{"compound": "Ba2OTe", "space_group": "P3m1", "method": "SevenNet-0 (machine-learned potential)", "remark": "doubtful: the cell is unstable against strain in DFT", "c11 [GPa]": 17.65, "c12 [GPa]": 26.82, "c13 [GPa]": 11.48, "c33 [GPa]": 59.46, "c44 [GPa]": -4.14}
{"compound": "PtPdNi₄", "space_group": "R3̄m, No. 166", "method": "PET-OMat-S (machine-learned potential)", "c11 [GPa]": 345.3, "c12 [GPa]": 146.4, "c13 [GPa]": 34.20, "c33 [GPa]": 354.5, "c44 [GPa]": -25.68}